DFT results

| crystal | symmetry | functional | result |
|---|---|---|---|
| CsFe2O4 | P1 | HSE06 hybrid DFT | formation energy from the elements -1.50 eV atom⁻¹ |
| Ba2(BO3)(NO3) | P21/m | r2SCAN meta-GGA | net magnetic moment μ 0.00 μB/atom |